DFT results

HSE06 hybrid DFT run on 3C-silicon carbide, Zr incorporated on the Si sublattice (Zr_Si) finished: minimum Zr–C interatomic distance in charge state 0 = 2.10 Å, off-center distance of the Zr dopant, charge state 0 = 0.01 Å
HSE06 on r²SCAN geometries run on amorphous multicomponent oxide with In, Ga and Zn cations in a mole ratio of 1:1:2, O atom (bonded to 1 In, 1 Ga and 1 Zn; 1.62 Å from the defect) at interstitial H (charge -1; as a hydroxyl; nearest metals Zn at 2.3 Å, Zn at 2.3 Å, Ga at 2.5 Å, Ga at 2.8 Å and In at 3.0 Å) (remark: such values missed their lab check; a learned potential made the glass; metals trap two of the electrons, and in HSE06 such forms are almost never as stable as charge +1) finished: ¹⁷O C_Q = 4.85 MHz
CCSD(T)//ωB97X-D3(BJ) run on gaseous CHF2OCH3, name: difluoromethyl methyl ether (remark: not checked against measurements; the ion is at best metastable) finished: EA_ad (anion is a loosely bound fragment complex) = -0.03 eV, vertical detachment energy of the anion (weakly bound fragments) = 4.62 eV
r2SCAN meta-GGA run on amorphous multicomponent oxide with In, Ga and Zn cations in a mole ratio of 2:1:1, O atom (bonded to 2 In and 1 Ga; 3.49 Å from the defect) at an O vacancy holding one H (charge -1; as H on metal; the missing O was bonded to 2 In and 2 Zn; nearest metals Zn at 1.5 Å, Zn at 2.1 Å, In at 2.5 Å, In at 2.5 Å and In at 2.9 Å) (remark: not checked against measurements; a learned potential made the glass; it may ionize in a larger cell; metals trap two of the electrons, and in HSE06 such forms are almost never as stable as charge +1; includes a lasting rearrangement of the glass; without the cell's charged background, about 0.2 eV higher per unit of positive charge; with the core hole its sign may differ) finished: initial-state contribution to the O 1s binding energy shift from the average over O atoms in the defect-free film = -0.25 eV, initial-state contribution to the O 1s binding energy shift, referenced to the same atom with no defect present = 0.02 eV
r2SCAN meta-GGA run on non-crystalline In-Zn oxide of metal composition In:Zn = 1:1, Zn atom (bonded to 4 O; 3.58 Å from the defect) at interstitial H (charge -1; as a hydroxyl; nearest metals Zn at 2.5 Å, Zn at 2.5 Å, Zn at 2.6 Å, In at 2.6 Å and In at 2.6 Å) (remark: such values missed their lab check; a learned potential made the glass; metals trap two of the electrons, and in HSE06 such forms are almost never as stable as charge +1; the sign means little, as η is near 1) finished: ⁶⁷Zn quadrupole coupling constant (C_Q) = -21.9 MHz, asymmetry parameter η of the electric field gradient tensor = 0.99
transition-state theory on HSE06-D3(BJ)//r²SCAN+rVV10 run on hydroxylated monoclinic ZrO₂ (1̄11) surface with a bridging OH density of 4.5 nm⁻², reaction butanal → butanal* (bound by its C and its O), 10 Pa gas pressure, 1.33 nm² cell (remark: r2SCAN+rVV10 missed its lab check on sticking probabilities; includes a rearrangement of the surface; the product can fall back, so it assumes a further step that takes 1 s; with estimated vibrations) finished: log10(net TOF / s⁻¹) at 150 °C, without competing reactions = -1.8, log10(net TOF / s⁻¹) at 250 °C, without competing reactions = -4.1, log10(net TOF / s⁻¹) at 350 °C, without competing reactions = -5.8, log10(net TOF / s⁻¹) at 450 °C, without competing reactions = -7.0
B3LYP-D4/C-PCM with no outer waters run on water-solvated [CrO(O₂)₂(H₂O)] complex, roughly pentagonal pyramidal, singlet, ligand bound by 4 O; ligand, in any protonation state: peroxide finished: distance from Cr to the nearest O donor atom of the ligand = 1.801 Å, longest bond length from Cr to the ligand's O = 1.833 Å, Cr–O(oxido) bond length = 1.537 Å, length of the Cr–O(aqua) bond = 2.025 Å
r2SCAN meta-GGA run on F on O's site in amorphous In-Ga-Zn oxide (In:Ga:Zn = 2:2:1), at an O site originally bonded to Ga at 1.93 Å, In at 2.09 Å, Zn at 2.15 Å, In at 2.15 Å, Fermi level at the conduction band minimum, against ½F2 and ½O2 (remark: a learned potential made the glass; not checked against measurements; one site in one model; includes a lasting rearrangement of the glass) finished: E^f (q = -1) = 0.57 eV
scalar-relativistic MP2 run on an isolated pair of neutral Ba and Pb atoms, lowest electronic state found, head-on collision, by centre-of-mass energy (remark: not checked against measurements) finished: apsis of the collision at 300 eV = 1.063 Å, apsis of the collision at 3000 eV = 0.583 Å
transition-state theory on ωB97M-V//r²SCAN+rVV10 run on amorphous HfO₂ with 6.7×10¹⁴ OH/cm², dichlorobis(cyclopentadienyl)hafnium adsorbed on a full inhibitor layer of aniline (bound by aniline + OH* → C6H6N* + H2O; 4.2 per nm²), less one molecule per cell,, 10 Pa gas pressure, 1.19 nm² cell (remark: not checked against measurements; one patch of a glass that a learned potential made; with estimated vibrations) finished: base-10 logarithm of the equilibrium fractional coverage of the intact adsorbate at 250 °C, without reactions = -4.1
r²SCAN-D4/SMD//B3LYP-D4 run on aqueous reaction Si(OH)2(OSiH3)(C(CH3)3) + H2O → Si(OH)3(C(CH3)3) + SiH3(OH), non-ionized species at 1 mol·L⁻¹ in pure water, solvent not modeled explicitly (remark: checked against only a few measurements) finished: reaction Gibbs energy Δ_rG at 25 °C = 5.0 kJ/mol
optB88-vdW//r²SCAN+rVV10 run on bare Mo(110) surface, bis(ethylbenzene)molybdenum adsorbed on a full inhibitor layer of pyridine (bound by pyridine → C5H4N* + ½ H2; 4.6 per nm²), simulation cell cross-section 1.54 nm² (remark: not checked against measurements; a structure isn't fully relaxed) finished: energy change on adsorption of the intact molecule (negative if bound) = -0.98 eV
DD-r²SCAN run on zinc blende gallium arsenide, Sn incorporated on the As sublattice (Sn_As), global-minimum configuration found for each charge state finished: ε(0/1-) − E_v = 0.23 eV, rate of change with pressure of E_T − E_V for the (0/-1) level = 0 meV/GPa, shift per unit pressure of the (0/-1) trap depth measured from the conduction band edge, E_C − E_T = 114 meV/GPa [lab value: GaAs (F-43m): defect level above the valence band 0.17 eV (for Sn, acceptor, As site)]
r2SCAN meta-GGA run on low-density non-crystalline InGaZnO₄ (mass density 5.53 g/cm³), O atom (bonded to 2 In, 1 Ga and 1 Zn; 3.91 Å from the defect) at an O vacancy (charge 0; the missing O was bonded to 1 In, 1 Ga and 2 Zn; nearest metals In at 1.9 Å, Zn at 2.0 Å, Zn at 2.2 Å, Ga at 2.3 Å and Zn at 3.6 Å) (remark: not checked against measurements; a learned potential made the glass; with the core hole its sign may differ) finished: initial-state contribution to the O 1s binding energy shift from the average over O atoms in the defect-free film = 0.11 eV, initial-state contribution to the O 1s binding energy shift, referenced to the same atom with no defect present = 0.52 eV
ωB97M-V//ωB97X-D3(BJ) run on gas-phase dissociation RuCpCl(CO)2⁺ → RuCp(CO)2 + Cl⁺ (remark: not checked against measurements) finished: D(0 K) = 8.43 eV
r²SCAN+rVV10//rev-vdW-DF2 run on Hf(NH2)I2 adsorbed on Hf/N-terminated HfN(100) (remark: the same calculation in rev-vdW-DF2 missed its lab check) finished: formation energy relative to Hf(s), HI(g), NH₃(g) and H₂(g) = -6.68 eV
G0W0@r²SCAN + r²SCAN relaxation energies run on calcium fluoride (CaF₂) in Fm3̄m, As incorporated on the Ca sublattice (As_Ca) (remark: an unsure finite-size correction; a charge may not be stable; the host's gap may be too narrow; not converged with the cell's size; not checked against measurements) finished: ε(2-/3-) − E_v = 9.01 eV
ωB97M-V//ωB97X-D3(BJ) run on HfF₂Cl⁺ → Cl⁺ + HfF₂ in the gas phase (remark: not checked against measurements; the spin-orbit correction may lower a closed shell slightly too much) finished: D(0 K) = 10.05 eV
r²SCAN-D4//ωB97X-D3(BJ) run on gaseous Pt(CO)2(PF3), name: dicarbonyl(trifluorophosphine)platinum (remark: not checked against measurements) finished: ionisation energy (vertical) = 9.28 eV, adiabatic IE = 8.41 eV, vertical electron affinity (VEA) = 1.37 eV, AEA = 1.73 eV, E(neutral) − E(anion) at the anion's equilibrium geometry = 1.82 eV
optB88-vdW//rev-vdW-DF2 run on Cu(hfac)2 adsorbed on Al-terminated θ-CuAl2(001) precovered with 2.7 C2H5 per nm², 1.83 nm² cell, hfac: hexafluoroacetylacetonate (remark: the same calculation in rev-vdW-DF2 missed its lab check on clean surfaces; the surface itself rearranges; it may split as it lands) finished: adsorption energy (negative values indicate binding) = -6.35 eV
r2SCAN meta-GGA run on HfO₂, tetragonal, S.G. P42/nmc, cation sites 6.25% Al and 6.25% Ta, epitaxially strained to the (001) plane of the polar phase at -2% biaxial strain, in its own lowest-energy orientation, single Hf₂₈Al₂Ta₂O₆₄ SQS (remark: the same calculation in r2SCAN+rVV10 missed its lab check; the tetragonal cell is distorted, and is tetragonal only on average) finished: one third of the trace of the static dielectric tensor at fixed strain = 23.3, out-of-plane static permittivity at constant strain, with the four-fold axis perpendicular to the film = 17.0, smallest principal component of the clamped static dielectric tensor = 16.9, middle eigenvalue of the static dielectric tensor at fixed strain = 21.6, largest eigenvalue of the static dielectric tensor at fixed strain = 31.5
RPBE//rev-vdW-DF2 run on C–C bond cleavage in star-shaped C4* to give CCC* + C* on the Ru(0001) surface, star-C4: three bare carbon atoms around a fourth finished: activation energy (E_a) relative to the adsorbed reactant state = 0.72 eV
rev-vdW-DF2 run on SiI₃CH₂CHCH₂(ads) → SiI₂CH₂CHCH₂(ads) + I(ads) on Si-terminated IrSi(011) (axes b < a < c) (remark: not checked against measurements) finished: energy change of the surface reaction, each species adsorbed on its own = -1.83 eV
r²SCAN+rVV10 run on ZrSiO₄ in the amorphous state, reaction Si-O + H2O → Si-OH + H-O of one molecule with one Si-O bond, one typical site, d(Si–O) = 1.58 Å, ∠Si–O–Zr = 140°, attacked Si coordination 4 O, leaving O coordination 1 Si + 1 Zr (remark: not checked against measurements; a learned potential made the glass; other bonds change too; the search is unsure in glasses with a metal) finished: relative energy ΔE of the reactant complex (free gas + empty glass = 0) = -1.04 eV